Computed values

We ran GGA-PBEsol on the tetragonal GaRu$_{4}$Sc$_{5}$ (110) surface [P4/mmm] (9.1 Å film) and found that its surface energy is 1.96 J/m².
When the tetragonal RhIrBaB$_{2}$ (100) surface [I$\bar{4}$m2] (5.8 Å film) is calculated with r²SCAN+SOC, the surface energy is 1.62 J/m².
We ran GGA-PBEsol on the (010) surface of PuOsB4 [Cmmm] (4.7 Å film) (remark: not the ground state) and found that its surface energy is 3.00 J/m².
We ran SevenNet-l3i5 (machine-learned potential) on the orthorhombic GaSc$_{3}$O (110) surface [Cmcm] (6.4 Å film) and found that its surface energy is 0.86 J/m².
We ran r²SCAN+SOC on the rhombohedral MoTiC (11$\bar{2}$0) surface [R3m] (4.5 Å film) and found that its surface energy is 3.18 J/m².
When the orthorhombic NiVSi (010) surface [Pnma] (5.3 Å film) is calculated with MACE-MPA-0 (machine-learned potential), the surface energy is 2.47 J/m².
When the orthorhombic CdK$_{2}$O$_{2}$ (010) surface [Pbcn] (12.3 Å film) is calculated with GGA-PBEsol, the surface energy is 0.59 J/m².
We ran r²SCAN on the rhombohedral RbBS$_{2}$ (11$\bar{2}$0) surface [R$\bar{3}$c] (7.9 Å film) and found that its surface energy is 0.24 J/m².